1. Ga6N2P3As (P3m1), +1.5% shear strain between [1-100] and [0001]: PET-OMAD-S (machine-learned potential) E(ε) − E(0) 0.565 meV per atom, tangential stress 0.659 GPa
2. monoclinic S2Se2SnZr (Cm, monoclinic), biaxially strained by -3% in the (010) plane: DFT-PBEsol E(ε) − E(0) 10.80 meV per atom, ⟨σ_∥⟩ (tension positive) -2.272 GPa
3. Sn4Ge4SeSTe6 (P-1), +1.2% biaxial strain in the (001) plane: DFT-PBEsol E(ε) − E(0) 2.504 meV per atom, ⟨σ_∥⟩ (tension positive) 1.278 GPa
4. tetragonal intermetallic Fe4CoNi3 (P4mm, tetragonal), (100) in-plane biaxial strain of +3%, no out-of-plane cell relaxation: MEAM (force field) E(ε) − E(0) 24.77 meV per atom, ⟨σ_∥⟩ (tension positive) 10.67 GPa
5. AgSnGaF6 (P3), +1.5% biaxial strain in the (0001) plane, other dimensions held: rev-vdW-DF2 E(ε) − E(0) 1.230 meV per atom, ⟨σ_∥⟩ (tension positive) 1.441 GPa
6. rhombohedral B4GaP5 (R3m, rhombohedral), biaxially strained by -1% in the (0001) plane: PET-OMat-S (machine-learned potential) E(ε) − E(0) 2.208 meV per atom, ⟨σ_∥⟩ (tension positive) -2.749 GPa
7. nevskite (BiSe) (P-3m1), +3% shear strain between [11-20] and [0001]: r²SCAN+D3(BJ) E(ε) − E(0) 1.729 meV per atom, tangential stress 0.628 GPa
8. M'-O4TaY, under +3.6% shear between [100] and [010]: MACE-MPA-0+D3(BJ) (machine-learned potential) E(ε) − E(0) 3.226 meV per atom, tangential stress 2.320 GPa
9. brookite TiO2 (Pbca), +1.5% uniaxial strain along [100], other dimensions held: rigid-ion Morse (force field) E(ε) − E(0) 2.556 meV per atom, uniaxial stress (+ tensile, − compressive) 4.912 GPa
10. rock-salt CdS (Fm-3m), +2.4% biaxial strain in the (111) plane: PET-MAD-S 1.6 (machine-learned potential) E(ε) − E(0) 9.576 meV per atom, ⟨σ_∥⟩ (tension positive) 3.075 GPa
11. Ba6Zn2HgIn3 (Immm), +6.75% shear strain between [010] and [100]: MACE-MPA-0 (machine-learned potential) E(ε) − E(0) 10.97 meV per atom, tangential stress 1.398 GPa
12. orthorhombic Bi2O6Te (Cmce, orthorhombic), uniaxial strain ∥ [010]: +2%: DFT-PBEsol E(ε) − E(0) 1.574 meV per atom, uniaxial stress (+ tensile, − compressive) 2.189 GPa
13. Rb2K2AuBr2Cl (P2/m), +3.6% biaxial strain in the (001) plane: DFT (LDA) E(ε) − E(0) 5.826 meV per atom, ⟨σ_∥⟩ (tension positive) 0.749 GPa
14. orthorhombic magnesium vanadium oxide MgVO3 (Cmcm, orthorhombic), biaxially strained by -1% in the (010) plane: MACE-MPA-0 (machine-learned potential) E(ε) − E(0) 1.586 meV per atom, ⟨σ_∥⟩ (tension positive) -1.746 GPa
15. monoclinic intermetallic Ti4Mo3 (C2/m, monoclinic), biaxially strained by +3% in the (100) plane: DFT-r2SCAN E(ε) − E(0) 16.61 meV per atom, ⟨σ_∥⟩ (tension positive) 5.635 GPa
16. chalcopyrite AgGaS2, biaxially strained by +0.8% in the (100) plane: MACE-MPA-0+D3(BJ) (machine-learned potential) E(ε) − E(0) 0.390 meV per atom, ⟨σ_∥⟩ (tension positive) 0.369 GPa
17. monoclinic C6H3Cl3 (C2/c, monoclinic), biaxially strained by -1.6% in the (001) plane: PET-OMat-S+D3(BJ) (machine-learned potential) E(ε) − E(0) 0.465 meV per atom, ⟨σ_∥⟩ (tension positive) -0.278 GPa
18. tetragonal tantalum chromium tungsten nitride Ta4CrW3N4 (I4mm, tetragonal), biaxially strained by -1.5% in the (001) plane: MACE-MPA-0 (machine-learned potential) E(ε) − E(0) 9.002 meV per atom, ⟨σ_∥⟩ (tension positive) -7.956 GPa
19. monoclinic intermetallic ReAu3Cu (C2/c, monoclinic), biaxially strained by -1% in the (100) plane: DFT-PBEsol (remark: doubtful) E(ε) − E(0) 3.264 meV per atom
20. tetragonal intermetallic Fe2Co3Cu3 (P-4m2, tetragonal), uniaxial strain ∥ [110]: +2%: EAM (force field) E(ε) − E(0) 1.514 meV per atom, uniaxial stress (+ tensile, − compressive) 1.850 GPa
21. orthorhombic OS3Sc2Sr (Cmc21, orthorhombic), (001) in-plane biaxial strain of +2.25%, no out-of-plane cell relaxation: DFT-PBEsol E(ε) − E(0) 8.151 meV per atom, ⟨σ_∥⟩ (tension positive) 2.917 GPa
22. orthorhombic Cl2Hg7O3 (Pbcm, orthorhombic), biaxially strained by +2% in the (001) plane: CHGNet 0.3.0 (machine-learned potential) E(ε) − E(0) 0.902 meV per atom, ⟨σ_∥⟩ (tension positive) 0.250 GPa
23. ScPb2TaO6 (P4/mbm), -1% uniaxial strain along [100]: DFT-r2SCAN E(ε) − E(0) 1.036 meV per atom, uniaxial stress (+ tensile, − compressive) -2.276 GPa
24. tetragonal intermetallic FeCo5Ga2 (I4/mmm, tetragonal), uniaxial strain ∥ [100]: -1%: SevenNet-0 (machine-learned potential) E(ε) − E(0) 0.645 meV per atom, uniaxial stress (+ tensile, − compressive) -1.759 GPa
25. Pb4HgTe5 (I4/mmm), -1% biaxial strain in the (001) plane: GFN1-xTB (tight binding) E(ε) − E(0) 5.297 meV per atom, ⟨σ_∥⟩ (tension positive) -2.879 GPa
26. rhombohedral Sb4Se3 (R-3m, rhombohedral), (0001) in-plane biaxial strain of +3%, no out-of-plane cell relaxation: r²SCAN+D3(BJ) E(ε) − E(0) 17.48 meV per atom, ⟨σ_∥⟩ (tension positive) 3.131 GPa
27. GeC (P63/mmc), -3.6% uniaxial strain along [0001], other dimensions held: DFT (LDA) E(ε) − E(0) 3.485 meV per atom, uniaxial stress (+ tensile, − compressive) -1.388 GPa
28. calcium oxide CaO, biaxially strained by -2.4% in the (110) plane: rigid-ion Morse (force field) E(ε) − E(0) 11.47 meV per atom, ⟨σ_∥⟩ (tension positive) -5.843 GPa
29. BaNiO2 (Cmcm), +1.6% biaxial strain in the (100) plane: DFT-r2SCAN (remark: doubtful: two programs disagree under PBEsol) E(ε) − E(0) 4.192 meV per atom
30. UCuSn (P63/mmc), +1% biaxial strain in the (0001) plane: CHGNet 0.3.0 (machine-learned potential) E(ε) − E(0) 0.559 meV per atom, ⟨σ_∥⟩ (tension positive) -0.221 GPa
31. cubic intermetallic Cr3Co (Pm-3n, cubic), uniaxial strain ∥ [001]: -1.6%: DFT-PBEsol E(ε) − E(0) 3.948 meV per atom, uniaxial stress (+ tensile, − compressive) -7.286 GPa
32. Cu4BeZnGe2Se6Te2 (Pm), +1.6% biaxial strain in the (001) plane, other dimensions held: DFT-r2SCAN E(ε) − E(0) 5.040 meV per atom, ⟨σ_∥⟩ (tension positive) 2.305 GPa